We ran DFT-PBEsol on AlInO₃ (R3̄c) and found that its hole mass (harmonic mean over directions) is 1.736 m_e, its shear modulus (Hill average) is 76.27 GPa, its Young's modulus (Hill average) is 202.6 GPa, its elastic constant C11 is 328.7 GPa and its elastic constant C12 is 229.2 GPa.
When LuNbO₄ (P4̄m2) is calculated with DFT-PBE, the hole mass (harmonic mean over directions) is 1.540 m_e.